Computed values

PBE+D3(BJ) run on GeS2 [P42/nmc], sheet, 1 layer finished: calculated smallest direct gap = 1.664 eV
PBEsol run on lanthanum yttrium sulfide [P3m1, No. 156] finished: lattice constant a = 4.490 Å, lattice constant c = 6.871 Å, density = 4.485 g/cm³, mean distance to the nearest neighbour = 2.760 Å, shortest distance between two atoms = 2.663 Å
PBEsol run on Ga3Al3As3SbP2 [P31m, No. 157], Sn_Ga, 1 in 9 (remark: doubtful) finished: substitution energy = 1.2 eV
PBE run on lanthanum lutetium oxide [P21/m, No. 11] finished: energy of formation = -3.4 eV/atom